compound & space group & functional & result \\
\hline
Tl3Al2P3O12 & Pnma, orthorhombic & r²SCAN & effective mass of holes in the a direction 1.9 mₑ; b-axis hole effective mass 16 mₑ; hole effective mass along c 40 mₑ \\
6-MnP4 & P-1 & r²SCAN & hole effective mass at 6° from the normal to the ac plane 0.97 mₑ; effective mass of holes at 16° to the a-axis 1.5 mₑ; mh* (11° from c) 6.6 mₑ \\
C13H13NO6 & P-1, triclinic & r2SCAN+rVV10 & hole effective mass at 11° from the b axis 1.9 mₑ; effective mass of holes at 17° to the bc-plane normal 4.7 mₑ; hole effective mass at 2° from the c* axis 32 mₑ \\
PuS2O9 & P-1, triclinic & r²SCAN & m*h (5° off [1−11]) 15 mₑ \\
Sn2Pd2NbSc & Pmn21, orthorhombic & r²SCAN & effective mass of holes in the a direction 0.46 mₑ; hole effective mass along c 1.1 mₑ; b-axis hole effective mass 4.0 mₑ \\
MnLiK2Cl5 & Cmc21, orthorhombic & r2SCAN+U+rVV10 & hole effective mass along c 4.4 mₑ; b-axis hole effective mass 20 mₑ; effective mass of holes in the a direction 20 mₑ \\
YSbO4 & I41/a, tetragonal & r²SCAN & hole effective mass in the ab plane 5.5 mₑ; hole effective mass along c 5.0 mₑ \\
Ba3Sr(C2O4)4 & P1 & r²SCAN & effective mass of holes at 8° to the a-axis 4.2 mₑ; mh* (10° from c) 10 mₑ; hole effective mass at 5° from the normal to the ac plane 22 mₑ \\
MnAgRbCl5 & C2/c, monoclinic & r2SCAN+U+rVV10 & mh* (7° from c) 2.4 mₑ; b-axis hole effective mass 6.9 mₑ; effective mass of holes at 7° to the bc-plane normal 13 mₑ \\
Na2SnBr6 & P-31m & r2SCAN+rVV10 & hole effective mass in the ab plane 8.1 mₑ; hole effective mass along c 1.0 mₑ \\
Be2RaSi2O7 & Pmn21, orthorhombic & r²SCAN & hole effective mass along c 3.9 mₑ; b-axis hole effective mass 14 mₑ; effective mass of holes in the a direction 19 mₑ \\
Li3ReH8 & Cm & r²SCAN & effective mass of holes at 11° to the a-axis 2.0 mₑ; b-axis hole effective mass 4.4 mₑ; hole effective mass at 11° from the c* axis 14 mₑ \\
SnScKBr6 & P-31c, trigonal & r2SCAN+rVV10 & hole effective mass in the ab plane 7.6 mₑ; hole effective mass along c 11 mₑ \\
Al2CuLi3O6 & C2/m, monoclinic & r²SCAN & effective mass of holes at 2° to the a-axis 4.6 mₑ; b-axis hole effective mass 4.7 mₑ; hole effective mass at 2° from the c* axis 41 mₑ \\
TiCr2Sr3O9 & C2, monoclinic & r2SCAN+U & b-axis hole effective mass 1.8 mₑ; m*h (11° off [10−1]) 8.0 mₑ; m*h (8° off [101]) 41 mₑ \\
Cd3PbCl8 & R-3m, rhombohedral & r2SCAN+rVV10 & hole effective mass in the ab plane 2.0 mₑ; hole effective mass along c 4.3 mₑ \\
In2LiAsO6 & R3, rhombohedral & r²SCAN & hole effective mass in the ab plane 3.9 mₑ; hole effective mass along c 4.8 mₑ \\
AuKPSe2S & C2/m, monoclinic & r2SCAN+rVV10 & b-axis hole effective mass 0.42 mₑ; hole effective mass at 10° from the c* axis 1.5 mₑ; effective mass of holes at 10° to the a-axis 1.8 mₑ \\
C15H13FN2S & P-1, triclinic & r2SCAN+rVV10 & effective mass of holes at 15° to the a-axis 1.9 mₑ; m*h (18° off [101]) 3.1 mₑ; hole effective mass at 7° from the normal to the ac plane 18 mₑ \\
CrMgLu2O6 & P-1, triclinic & r2SCAN+U & m*h (23° off [110]) 3.7 mₑ; m*h (22° off [101]) 4.3 mₑ; m*h (5° off [011]) 38 mₑ \\
Sr4SbAsI2 & P2/m, monoclinic & r2SCAN+rVV10 & b-axis hole effective mass 0.41 mₑ; m*h (10° off [101]) 3.8 mₑ; m*h (11° off [10−1]) 14 mₑ \\
Hg2BrF & Cm, monoclinic & r2SCAN+rVV10 & hole effective mass at 21° from the c* axis 0.57 mₑ; b-axis hole effective mass 1.2 mₑ; m*h (∥ [10−1]) 2.4 mₑ \\
UTm3Tl3S8 & R-3m, rhombohedral & r2SCAN+rVV10 & hole effective mass in the ab plane 4.2 mₑ \\
C20H16N2O8 & P-1, triclinic & r2SCAN+rVV10 & effective mass of holes in the a direction 4.1 mₑ; hole effective mass at 5° from the normal to the ac plane 42 mₑ \\